DFT results

Q: What does transition-state theory on r2SCAN+rVV10 give for the reaction [C5H7O2]* + Ru(PhEt)(Et-chd) → [C5H7O2]Ru(PhEt)* + Et-chd (Ru(PhEt)(Et-chd) = (1-ethyl-1,4-cyclohexadiene)(ethylbenzene)ruthenium) at a full inhibitor layer of acetylacetone (enol) (bound by Hacac → C5H7O2* + ½ H2; 2.7 per nm²), less one molecule per cell, on bare copper(111) (1.48 nm² cell, gas at 10 Pa) (remark: not checked against measurements; from a constrained structure, not a true saddle; the constraint may raise the top; the true top may be higher; with estimated vibrations)?
A: The activation energy of the reaction from the adsorbed state, from the local Arrhenius slope at 250 °C is 1.78 eV, the log10(ν / s⁻¹) of the reaction out of the adsorbed state at 250 °C is 15.9, the log10 k_fwd (k_fwd in s⁻¹, adsorbed reactant) at 250 °C is -1.2 and the log10 of the reaction probability at 250 °C is -9.9.

Q: What does r2SCAN+rVV10 give for the reaction Ru(cymene)(chd·H)* + H2 → RuH(cymene)(chd·H)* + H* (with that H on an atom that held the fragment, and then RuC16H24 leaves to the gas) on amorphous TiO2 with 4.1 OH per nm², carrying the product of O-H* + Ru(cymene)(chd) → O-Ru(cymene)(chd·H)* (1.46 nm² cell) (remark: one patch of a glass that a learned potential made)?
A: The transition-state Bader charge of the reacting O atom is -1.01 e and the transition-state Bader charge of the reacting Ru atom is 0.86 e.

Q: What does transition-state theory on r2SCAN+rVV10 give for the reaction O-H* + Mo(cht)(CO)3 → O-Mo(CO)3(cht·H)* (Mo(cht)(CO)3 = tricarbonyl(cycloheptatriene)molybdenum) on amorphous HfO2 surface with an OH density of 6.7 nm⁻² (1.19 nm² cell, gas at 10 Pa) (remark: this method missed its lab check on sticking probabilities; a higher saddle may lie on the way; a lower path may exist; one patch of a glass that a learned potential made; with estimated vibrations)?
A: The log10(ν / s⁻¹) of the reaction out of the adsorbed state at 250 °C is 11.3 and the log10 k_fwd (k_fwd in s⁻¹, adsorbed reactant) at 250 °C is -2.6.

Q: What does HSE06-D3(BJ)//r2SCAN+rVV10 give for the reaction Ru(PhEt)(Et-chd) → Ru(PhEt)* + Et-chd (with further changes of bonds; Ru(PhEt)(Et-chd) = (1-ethyl-1,4-cyclohexadiene)(ethylbenzene)ruthenium) on hydroxylated α-cristobalite SiO2(101) (4.9 single silanols/nm²) (1.63 nm² cell) (remark: not checked against measurements; other bonds change too)?
A: The energy of the adsorbed products relative to the separated reactants is 0.33 eV, the overall reaction energy, separated reactants to separated products is 0.67 eV and the desorption energy of the gaseous by-product is 0.34 eV.

Q: What does transition-state theory on rev-vdW-DF2//r2SCAN+rVV10 give for Mo(CO)6 adsorbed on a full inhibitor layer of 3-hexyne (bound by hexyne → C6H9* + ½ H2; 2.8 per nm²), less one molecule per cell, on pristine (100) surface of TiN (1.78 nm² cell, gas at 10 Pa) (remark: not checked against measurements; with estimated vibrations)?
A: The log10 θ_mol,eq (fractional, non-reactive) at 250 °C is -10.3.

Q: What does r2SCAN+rVV10 give for triethylaluminium adsorbed on a full inhibitor layer of butanethiol (bound by BuSH → C4H9S* + ½ H2; 5.7 per nm²) on bare ruthenium(0001) (1.57 nm² cell) (remark: not checked against measurements)?
A: The non-dissociative adsorption energy (negative if bound) is -0.55 eV.

Task: estimate the transition-state theory on rev-vdW-DF2//r2SCAN+rVV10 result for the reaction Ru(chd)(CO)2* + H2 → Ru(chd)(CO)2(H2) (which leaves the surface) on hydroxylated monoclinic ZrO2(-111), with 4.5 bridging OH per nm², carrying the product of Ru(chd)(CO)3 → Ru(chd)(CO)2* + CO (1.33 nm² cell, gas at 10 Pa) (remark: not checked against measurements).
Answer: activation energy of the reaction from the adsorbed state, from the local Arrhenius slope at 250 °C 0.73 eV, log10 k_fwd (k_fwd in s⁻¹, adsorbed reactant) at 250 °C 5.3, log10(k_rev/s⁻¹) at 250 °C 9.8 and log10 of the reaction probability at 250 °C -7.7

Task: estimate the rev-vdW-DF2//r2SCAN+rVV10 result for H2 adsorbed on amorphous MoO3 with 4.1 OH per nm² (a model of molybdenum's native oxide), carrying the product of O-H* + Ru(acac)3 → O-Ru(acac)2* + Hacac (1.46 nm² cell) (remark: not checked against measurements; one patch of a glass that a learned potential made; the precursor's own reaction is doubtful).
Answer: non-dissociative adsorption energy (negative if bound) -0.08 eV